DFT results

Q: What does r²SCAN give for the (101) surface of Mg2Ge2As3P (C2)?
A: The surface energy σ is 0.73 J m-2.

Task: estimate the r²SCAN+rVV10 result for Cu2 Sn1 Th2(110) surface (P4/mbm, #127).
Answer: surface energy σ 1.49 J m-2

Task: estimate the r²SCAN result for Au1 In2(111) surface (Fm-3m, #225).
Answer: surface energy σ 0.65 J m-2

Task: estimate the r²SCAN+rVV10 result for antifluorite sodium sulfide(110) surface.
Answer: surface energy σ 0.48 J m-2

Q: What does r²SCAN give for half-Heusler ZrPdPb(100) surface (remark: may be polar)?
A: The surface energy σ is 1.59 J m-2.

Q: What does r²SCAN give for the (101) surface of Fe5Co (Cmmm)?
A: The surface energy σ is 2.72 J m-2.

Task: estimate the r²SCAN result for the (310) surface of Ti4As3 (I-43d).
Answer: surface energy σ 1.32 J m-2

Task: estimate the r²SCAN result for Ba1 Ge1 N2(010) surface (Cmce, #64).
Answer: surface energy σ 0.58 J m-2

Q: What does r²SCAN+rVV10 give for the (112) surface of Nd2MgZnAs2O2 (P-4m2)?
A: The surface energy σ is 1.32 J m-2.

Q: What does r²SCAN give for Ba3 Ca2 N6 Si2(11-1) surface (C2/c, #15)?
A: The surface energy σ is 0.76 J m-2.

Q: What does r²SCAN give for Ba4 Bi2 O9(10-2) surface (P-1, #2)?
A: The surface energy σ is 0.68 J m-2.

Q: What does r²SCAN give for the (011) surface of Fe4Ti2O9 (P1) (remark: may be polar)?
A: The surface energy σ is 1.17 J m-2.